Calculated properties

rutile SnO2 (space group P42/mnm), Ir on Sn's site, in its lowest form at each charge; DFT-r2SCAN (remark: not checked against measurements); charge-state +2 relaxation volume, Fermi level pinned to the valence band edge: -4.8 Å^3; relaxation volume ΔV_rel of the +2 charge state, Fermi energy at the conduction band edge: 12.4 Å^3
(001)-oriented polar orthorhombic Hf0.5Zr0.5O2 film (space group Pca2_1) between two short-circuited RuAl(110) electrodes, 8 cation planes thick, ordered alloy, CsCl-type RuAl strained to fit the film, abrupt single-domain model, polarization counted from cubic fluorite, with 1 O removed for each outermost cation at its top interface, polarized toward the top interface; PBEsol on r2SCAN+rVV10 geometries (remark: not checked against measurements; a band edge may be pinned at the Fermi level); out-of-plane electric field E_film (negative if opposed to the polarization P): -5.3 MV/cm
the reaction SiH3CH3* → SiH2CH3* + H* on Si-terminated TaSi2(10-12) precovered with 11.8 Si per nm², 1.53 nm² cell; r2SCAN+rVV10//rev-vdW-DF2 (remark: the same calculation in rev-vdW-DF2 missed its lab check on clean surfaces' barriers; it binds differently on the clean surface); ΔETS relative to the clean surface (gas-phase reference for both): 0.97 eV
cleavage of adsorbed SiH2I2 to adsorbed SiH2I plus adsorbed I on Ni-terminated δ-Ni2Si(100) (b < a < c) precovered to 22.9 Ni per nm², slab cell with a surface area of 1.05 nm²; optB88-vdW//rev-vdW-DF2 (remark: the same calculation in rev-vdW-DF2 missed its lab check on clean surfaces' barriers; the saddle is mainly another motion than the bond's breaking; further bonds break past the saddle); ETS − E(gas-phase reactant): -1.53 eV
Os (osmium) (space group P63/mmc), unsupported (0001) film with a thickness of 0.65 nm, made, 3 atomic layers thick, top surface covered by an ordered hydrogen overlayer at 7.7 atoms nm⁻²; RPBE on rescaled r2SCAN geometries (remark: this method missed its lab check on elements' work functions); average work function of the top and bottom surfaces: 5.02 eV
a-Al2O3 with an areal fluorine density of 7.2×10¹⁴ cm⁻², ligand transfer F* + SiCl(CH3)3 → Cl* + SiF(CH3)3, which hands Cl to a top Al atom (originally bonded to 2 O and 2 F), 1.11 nm² slab cell; ωB97M-V//r2SCAN+rVV10 (remark: not checked against measurements; one patch of a glass that a learned potential made; the surface is metastable, as it has a lower form); E(most strongly bound state found) − E(separated reactants): -1.41 eV; ΔE from the most strongly bound state found to the isolated products: 1.23 eV
otherwise clean GaSb(110), reaction CH3* + H* → CH4(g) (recombinative desorption) at two top atoms that face each other across a trough (Ga-CH3 and Sb-H), 1.58 nm² cell; r2SCAN+rVV10; Bader net atomic charge on the reacting Ga atom, transition state: 0.53 e; Bader net atomic charge on the reacting Sb atom, transition state: -0.26 e; Bader net atomic charge on the reacting H atom, transition state: 0.04 e; Bader net atomic charge on the reacting C atom, transition state: -0.42 e
(101)-oriented α-cristobalite SiO2 with a single-silanol surface concentration of 4.9 × 10¹⁴ cm⁻², O atom (in C5H14OSbSiTe; bonded to C and Sb; accepting an H bond from O) of the adsorbed product of the step O-Sb(OEt)2* + Te(SiMe3)2 → O-Sb(OEt)(Te(SiMe3))* + SiMe3(OEt) (earlier: Sb(OEt)3 binds at O-H and loses OEt as EtOH), adsorption density 0.61 nm⁻²; r2SCAN+rVV10 (remark: the product may have lower forms); bond distance R(O–C): 1.44 angstrom; bond distance R(O–Sb): 1.98 angstrom; H···A distance as acceptor A in O–H···A: 1.65 angstrom; height above the topmost non-hydrogen atom of the adsorbate-free surface: 1.4 angstrom
amorphous In-Ga-Zn oxide (In:Ga:Zn = 1:3:2), Ga atom (bonded to 4 O; to 5 O without the defect; 3.44 Å from the defect) at an O vacancy holding one H (charge -1; as H on metal; the missing O was bonded to 2 Ga and 1 Zn; nearest metals Ga at 1.5 Å, Ga at 1.6 Å, Zn at 2.0 Å, Ga at 3.5 Å and Zn at 3.5 Å); DFT-r2SCAN (remark: not checked against measurements; a learned potential made the glass; metals trap two of the electrons, and in HSE06 such forms are almost never as stable as charge +1; without the cell's charged background, about 0.2 eV higher per unit of positive charge; with the core hole its sign may differ); initial-state ΔBE(Ga 1s) vs. the Ga mean in the defect-free film: -0.31 eV; change in the atom's initial-state Ga 1s binding energy on introducing the defect: -0.02 eV
carbon-doped oxide (SiCOH) with one CH3 per Si (amorphous Si22C22O33H66 model), reaction Si-O + H2S → Si-SH + H-O of one molecule with one Si-O bond, one representative site, d(Si–O) = 1.63 Å, ∠Si–O–Si = 133°, attacked Si bound to 3 O + 1 C, leaving O to 2 Si; r2SCAN+rVV10 (remark: the glass is a bond-switching model); ΔZPE of the pre-reaction complex (vs. free molecule + bare glass): 0.08 eV; ZPVE contribution to the reaction energy ΔEr (w.r.t. the gas-phase reactant and guest-free glass): 0.13 eV
cubic strontium titanate, As at the O position (As_O); DFT-HSE06 (remark: not checked against measurements); maximum stable charge state: 7 e
amorphous 3:2:1 indium-gallium-zinc oxide, metal with a share of the trapped electrons at an O vacancy holding one H (charge -1; with two electrons trapped on metals); DFT-r2SCAN (remark: such values missed their lab check, which had only other elements; a learned potential made the glass; most sites may ionize in a larger cell; some sites include a lasting rearrangement of the glass; most sites are probably less stable than at charge +1); mean absolute ¹¹⁵In NQCC (C_Q) for 39 sites occupied by In: 249 MHz; lowest absolute value of C_Q(¹¹⁵In) across 39 sites occupied by indium: 129 MHz; largest absolute ¹¹⁵In quadrupole coupling constant C_Q among 39 sites where the atom is In: 422 MHz; 1σ width of the distribution of indium-115 quadrupolar coupling (C_Q) magnitudes over 39 In sites: 80 MHz; site-averaged magnitude of C_Q for ¹¹⁵In coordinated to 3 O (10 sites): 321 MHz; site-averaged magnitude of C_Q for ¹¹⁵In coordinated to 4 O (14 sites): 242 MHz